First-principles data

Compound	Space group	System	Functional	Remark	Result
TiCr3C2N2	#12	-	HSEsol	-	density of states within about 0.4 eV of the Fermi level 0.217 states/eV per atom
TaWMoSe6	#8	freestanding sheet, 1 layer	r2SCAN-L	-	calculated band gap 0.0 eV
LaZrSi	#129	-	DFT (PBEsol)	-	density of states within about 0.2 eV of the Fermi level 1.265 states/eV per atom; elastic constant C11 99.52 GPa; elastic constant C12 57.39 GPa; elastic constant C13 49.70 GPa; elastic constant C33 119.3 GPa; elastic constant C44 -10.59 GPa
In3Al2NP4	#8	-	OFR2	-	calculated widest gap near the Fermi level 0.580 eV; calculated gap between filled and empty levels 0.580 eV
SrMoF6	Fm-3m	neutral Mo vacancy, 32-atom cell	DFT (r2SCAN)	doubtful: the average over energy may be far from the value at the Fermi level itself, and can even change the other way	density of states within about 0.4 eV of the Fermi level 0.396 states/eV per atom
Co5PdCu2O2	#139	-	PBEsol+SOC	doubtful: the cell and its end members may not have kept one structure	energy of mixing from Pd3CuO and Co3CuO in the Pm-3m structure 0.334 meV/atom
FeCo3Al2	#123	Ni_Co defect (8-fold site), 1 in 12	hybrid DFT (HSE06)	doubtful: the cells may be in different spin or electronic states, so their differences needn't come from the stated change	density of states within about 0.4 eV of the Fermi level 0.235 states/eV per atom; spin polarisation near the Fermi level 12.44 %; net spin moment of the cell 24.37 μB
UCuSb2	#129	-	DFT (r2SCAN)	-	density of states within about 0.2 eV of the Fermi level 0.876 states/eV per atom; spin polarisation near the Fermi level 81.81 %; largest spin moment on one atom 2.461 μB